| formula | symmetry | system | functional | remark | result |
|---|---|---|---|---|---|
| trigonal Pt2Ga3(0001) surface | P-3m1 | film 20.9 angstroms in thickness | DFT-PBE | doubtful: it includes the strain energy of another functional's geometry | γ_surf 0.97 J/m2 |
| orthorhombic GaAl2PAs2(010) surface | Imm2 | film 12.0 angstroms in thickness | RPBE+D3 | - | calculated energy gap 1.17 eV |